First-principles data

[r2SCAN+rVV10] free-standing slab model of the anatase (I41/amd) TiO₂ (110) surface containing 13 cation layers, bare (remark: not checked against measurements): surface stress along the 5.34 Å cell edge (tensile positive) = -1.10 N/m, surface stress perpendicular to the 5.34 Å cell edge (tensile positive) = 0.74 N/m, absolute value of the shear surface stress τxy with x parallel to the 5.34 Å lattice vector = 0.00 N/m